DFT results

HSE06@PBE predicts that the (100) surface plane of RbLiS in P4/nmm, #129 (13.1 Å film) has an E_vac − E_CBM of 1.33 eV.